Simulation summary

formula & case & functional & nearest-neighbour Mg–S distance, charge state +2 [Å] & nearest-neighbour Mg–S distance, charge state 0 [Å] \\
\hline
stibnite Sb$_2$S$_3$ & interstitial magnesium & HSE06 & 2.35 & 2.35 \\